DFT results

According to r2SCAN, YOS (space group Cmce) (at 300 K) has a frequency at 50% cumulative lattice thermal conductivity for 100 nm grains of 115 cm-1 and a frequency at 90% cumulative lattice thermal conductivity for 100 nm grains of 382 cm-1.
At the r2SCAN+U level, ZnCoF₆ (space group R3̄) (at 600 K) shows a frequency at 50% cumulative lattice thermal conductivity for 100 nm grains of 68 cm-1 and a frequency at 90% cumulative lattice thermal conductivity for 100 nm grains of 167 cm-1.
At the r2SCAN level, Mg₅MnSe₆ (space group C2/m) (at 300 K) shows a frequency at 50% cumulative lattice thermal conductivity for 100 nm grains of 78 cm-1 and a frequency at 90% cumulative lattice thermal conductivity for 100 nm grains of 158 cm-1.
According to r2SCAN, Al₃CrS₆ (space group R3) (at 300 K) has a frequency at 50% cumulative lattice thermal conductivity for 100 nm grains of 102 cm-1 and a frequency at 90% cumulative lattice thermal conductivity for 100 nm grains of 247 cm-1.
According to r2SCAN+U, BaMn₂V₂O₈ (space group I4₁/acd) (at 300 K) has a frequency at 50% cumulative lattice thermal conductivity for 100 nm grains of 57 cm-1 and a frequency at 90% cumulative lattice thermal conductivity for 100 nm grains of 226 cm-1.
At the r2SCAN level, La₅InS₈ (space group I4̄) (at 300 K) shows a frequency at 50% cumulative lattice thermal conductivity for 100 nm grains of 39 cm-1 and a frequency at 90% cumulative lattice thermal conductivity for 100 nm grains of 124 cm-1.
At the r2SCAN+rVV10 level, Cd₂SnAs₄ (space group Pnma) (at 300 K) shows a frequency at 50% cumulative lattice thermal conductivity for 100 nm grains of 32 cm-1 and a frequency at 90% cumulative lattice thermal conductivity for 100 nm grains of 79 cm-1.
According to r2SCAN, strontium zincate (SrZnO₂) (space group R3̄m) (at 300 K) has a frequency at 50% cumulative lattice thermal conductivity for 100 nm grains of 68 cm-1 and a frequency at 90% cumulative lattice thermal conductivity for 100 nm grains of 156 cm-1.
At the r2SCAN+U level, MnSc2CrO6 (space group P21/c) (at 600 K) shows a frequency at 50% cumulative lattice thermal conductivity for 100 nm grains of 105 cm-1 and a frequency at 90% cumulative lattice thermal conductivity for 100 nm grains of 377 cm-1.
At the r2SCAN level, LiZnPS4 (space group I-4) (at 600 K) shows a frequency at 50% cumulative lattice thermal conductivity for 100 nm grains of 50 cm-1 and a frequency at 90% cumulative lattice thermal conductivity for 100 nm grains of 81 cm-1.
According to r2SCAN+rVV10, MgGaAlSe₄ (space group I4̄) (at 600 K) has a frequency at 50% cumulative lattice thermal conductivity for 100 nm grains of 49 cm-1 and a frequency at 90% cumulative lattice thermal conductivity for 100 nm grains of 103 cm-1.
At the r2SCAN level, Ca2CuRh3O8 (space group Cm) (at 600 K) shows a frequency at 50% cumulative lattice thermal conductivity for 100 nm grains of 73 cm-1 and a frequency at 90% cumulative lattice thermal conductivity for 100 nm grains of 217 cm-1.